- WRhNi6 [I4/mmm], (100) surface, 5.5 Å film: DFT (PBEsol) surface energy 2.82 J/m²
- lanthanum lutetium scandium oxide (La2LuScO6) [No. 156], (11-20) surface, 3.7 Å thick film: SOGGA (remark: doubtful: it includes the strain energy of another functional's geometry) surface energy 0.72 J/m²
- zirconium chromium nitride (Zr2CrN3) [No. 71], (001) surface, 9.3 Å thick film: r2SCAN+rVV10 (remark: doubtful: it includes the strain energy of another functional's geometry) surface energy 2.98 J/m²
- Sc2SnN [R-3m], (11-20) surface, 6.5 Å film: r2SCAN+D3(BJ) surface energy 1.78 J/m²
- W4Mo3 [R3m], (11-20) surface, 11.1 Å film: optPBE-vdW (remark: doubtful: it includes the strain energy of another functional's geometry) surface energy 3.16 J/m²
- beryllium mercury sulfide (BeHgS2) [No. 31], (100) surface, 5.5 Å thick film: DFT (LDA) (remark: doubtful: it includes the strain energy of another functional's geometry) surface energy 0.61 J/m²
- K2CdSnS4 [I-4], (100) surface, 14.5 Å film: PET-OMAD-S (machine-learned potential) surface energy 0.19 J/m²
- YNi2In intermetallic [No. 194], (10-10) surface, 11.3 Å thick film: r2SCAN+rVV10 surface energy 1.90 J/m²